First-principles data

the N₂NbSc(101̄4) surface (R3̄m, No. 166) was studied in GGA-PBEsol, where its electron work function equals 2.73 eV.
Within r²SCAN, the Nb₃Re(110) surface (Fm3̄m, No. 225) is found to have an electron work function of 4.49 eV.
Within r²SCAN, the Ni₃Pd₄(001) surface (C2/m, No. 12) is found to have an electron work function of 4.70 eV.
the Co₂Ir₃(101) surface (C2/m, No. 12) was studied in r²SCAN, where its electron work function equals 4.41 eV.
Within r²SCAN, the AgIn₂Th₄Zr(411) surface (I4/mcm, No. 140) is found to have an electron work function of 3.51 eV.
the B₄Co₂V(010) surface (Immm, No. 71) (no spin) was studied in r²SCAN, where its electron work function equals 5.12 eV.
Within r²SCAN, the ThCr2Si2-type As₂Rh₂Sr(116) surface is found to have an electron work function of 3.48 eV.
the NiPt(101̄2) surface (P6₃/mmc, No. 194) was studied in r²SCAN, where its electron work function equals 5.09 eV.
The (001) surface of RaThSbS (P4/nmm) was studied in r2SCAN+rVV10, where its electron work function equals 1.91 eV.
Within r²SCAN, the NiPdTa(111) surface (P4/nmm, No. 129) (no spin) is found to have an electron work function of 4.30 eV.
Within r²SCAN, the B₇HfHgSc₃(0001) surface (P3̄1m, No. 162) is found to have an electron work function of 4.30 eV.
the Ni₂Sn₂Zn₃(101̄0) surface (P6₃/mmc, No. 194) (no spin) was studied in r²SCAN, where its electron work function equals 4.43 eV.
Within r²SCAN, the (010) surface of Nb3V7O20 (Cm) is found to have an electron work function of 5.39 eV.
Within r²SCAN, the Hf₃NSi₃TaW(112̄2) surface (P6̄c2, No. 188) is found to have an electron work function of 3.96 eV.
the Nb₈O₁₂Rb₃(001) surface (I4/mmm, No. 139) was studied in GGA-PBEsol, where its electron work function equals 1.53 eV.
Within r²SCAN, the Pt₈Sn(21̄1̄2) surface (P3̄1m, No. 162) is found to have an electron work function of 5.29 eV.
Within r²SCAN, the B₄Nb₃(015) surface (Immm, No. 71) is found to have an electron work function of 4.49 eV. Measurements on B4Nb3 (Immm) find a work function of 3.89 eV (298 K).
Within r²SCAN, the Fe₂ScSn(100) surface (I4/mmm, No. 139) is found to have an electron work function of 3.82 eV.
the CuMnRh₄Sr₄(001) surface (P2/m, No. 10) was studied in r²SCAN, where its electron work function equals 2.52 eV.
the Al₃Ca(011̄5) surface (R3̄m, No. 166) was studied in r²SCAN, where its electron work function equals 3.42 eV.
Within r²SCAN, the As₂NiPrRh(111) surface (P4/nmm, No. 129) is found to have an electron work function of 4.12 eV.
Within GGA-PBEsol, the AuPdPt₆Zr₂(001) surface (C2/m, No. 12) is found to have an electron work function of 5.05 eV.
Within r²SCAN, the ReTa₂(112) surface (I4/mmm, No. 139) is found to have an electron work function of 3.78 eV.
Within r²SCAN, the (121) surface of V4Mo3Tc (Pmmm) is found to have an electron work function of 4.24 eV.
the BOTi₃(010) surface (Pmn2₁, No. 31) was studied in r²SCAN, where its electron work function equals 3.77 eV.
Within r²SCAN, the Cu₃Sn(001) surface (Cmcm, No. 63) is found to have an electron work function of 4.66 eV.
the AlPt₂Y(101̄2) surface (P6₃/mmc, No. 194) was studied in r²SCAN, where its electron work function equals 3.91 eV.
the CrSi2-type tantalum digermanide(0001) surface was studied in r²SCAN, where its electron work function equals 4.43 eV.
Within r2SCAN+rVV10, the BiPd₄Pt₄(110) surface (I4/mmm, No. 139) is found to have an electron work function of 4.57 eV.
Within r²SCAN, the GeOs₄Si₃(100) surface (P2₁, No. 4) is found to have an electron work function of 4.71 eV.
the C₄PaTh₃(311̄) surface (C2/m, No. 12) was studied in r2SCAN+rVV10, where its electron work function equals 2.41 eV.
The (110) surface of Co2Be3Si (P4mm) was studied in r²SCAN, where its electron work function equals 4.99 eV.